First-principles data

Re3B4C in P-6m2
functional: LDA
absorption length at 30.4 nm (TDDFT): 42.1 nm
absorption length at 58.4 nm (TDDFT): 4.9 nm
reflectivity at 30.4 nm (TDDFT): 0.75 %
reflectivity at 58.4 nm (TDDFT): 46.1 %

cotunnite (PbCl2) in Pnma
functional: LDA
absorption length at 30.4 nm (TDDFT): 27.7 nm
absorption length at 58.4 nm (TDDFT): 9.2 nm
reflectivity at 30.4 nm (TDDFT): 0.31 %
reflectivity at 58.4 nm (TDDFT): 9.2 %
optical penetration depth at 30.4 nm divided by that at 58.4 nm: 3.0

LiRaCl3 in Pm-3m
functional: r²SCAN
absorption length at 30.4 nm (TDDFT): 135.0 nm
absorption length at 58.4 nm (TDDFT): 7.2 nm
reflectivity at 30.4 nm (TDDFT): 0.40 %
reflectivity at 58.4 nm (TDDFT): 22.3 %
optical penetration depth at 30.4 nm divided by that at 58.4 nm: 18.8

AlLiS₂ in Pmc2₁, #26
functional: LDA
absorption length at 30.4 nm (TDDFT): 435.0 nm
absorption length at 58.4 nm (TDDFT): 27.1 nm
reflectivity at 30.4 nm (TDDFT): 0.15 %
reflectivity at 58.4 nm (TDDFT): 5.7 %
optical penetration depth at 30.4 nm divided by that at 58.4 nm: 16.1

LiCl in P6₃/mmc, #194
functional: r²SCAN
absorption length at 30.4 nm (TDDFT): 351.3 nm
absorption length at 58.4 nm (TDDFT): 12.1 nm
reflectivity at 30.4 nm (TDDFT): 0.27 %
reflectivity at 58.4 nm (TDDFT): 8.4 %
optical penetration depth at 30.4 nm divided by that at 58.4 nm: 29.1

OsRe in Pmma, #51
functional: r²SCAN
absorption length at 30.4 nm (TDDFT): 28.3 nm
absorption length at 58.4 nm (TDDFT): 3.7 nm
reflectivity at 30.4 nm (TDDFT): 0.79 %
reflectivity at 58.4 nm (TDDFT): 48.8 %

Al₂Tc₃MoB₄ in Cmcm, #63
functional: LDA
absorption length at 30.4 nm (TDDFT): 16.3 nm
absorption length at 58.4 nm (TDDFT): 6.8 nm
reflectivity at 30.4 nm (TDDFT): 0.62 %
reflectivity at 58.4 nm (TDDFT): 36.3 %

BiCl3 in P63/m
functional: LDA
absorption length at 30.4 nm (TDDFT): 78.9 nm
absorption length at 58.4 nm (TDDFT): 14.4 nm
reflectivity at 30.4 nm (TDDFT): 0.16 %
reflectivity at 58.4 nm (TDDFT): 5.7 %
optical penetration depth at 30.4 nm divided by that at 58.4 nm: 5.5

Rh₃ThB in Pm3̄m, #221
functional: r²SCAN
absorption length at 30.4 nm (TDDFT): 15.0 nm
absorption length at 58.4 nm (TDDFT): 5.4 nm
reflectivity at 30.4 nm (TDDFT): 2.22 %
reflectivity at 58.4 nm (TDDFT): 16.4 %

AlMg₂LiO₄ in Cmmm, #65
functional: LDA
absorption length at 30.4 nm (TDDFT): 24.9 nm
absorption length at 58.4 nm (TDDFT): 6.6 nm
reflectivity at 30.4 nm (TDDFT): 0.57 %
reflectivity at 58.4 nm (TDDFT): 26.2 %

LiAsCl₆ in R3̄, #148
functional: LDA
absorption length at 30.4 nm (TDDFT): 263.2 nm
absorption length at 58.4 nm (TDDFT): 10.1 nm
reflectivity at 30.4 nm (TDDFT): 0.32 %
reflectivity at 58.4 nm (TDDFT): 11.9 %
optical penetration depth at 30.4 nm divided by that at 58.4 nm: 26.2

γ'-MoC in P63/mmc
functional: LDA
absorption length at 30.4 nm (TDDFT): 7.1 nm
absorption length at 58.4 nm (TDDFT): 5.2 nm
reflectivity at 30.4 nm (TDDFT): 3.67 %
reflectivity at 58.4 nm (TDDFT): 32.0 %

Al₃BS₆ in P1, #1
functional: LDA
absorption length at 30.4 nm (TDDFT): 275.1 nm
absorption length at 58.4 nm (TDDFT): 19.6 nm
reflectivity at 30.4 nm (TDDFT): 0.27 %
reflectivity at 58.4 nm (TDDFT): 11.1 %
optical penetration depth at 30.4 nm divided by that at 58.4 nm: 14.1